Simulation summary

Task: estimate the r2SCAN result for Pt$_8$In$_2$As (P4/mmm).
Answer: shear modulus 67.3 GPa, Young's modulus 183 GPa, Poisson ratio 0.36, density 17.2 g/cm³, hydrostatic bulk modulus 213 GPa and universal anisotropy index 0.35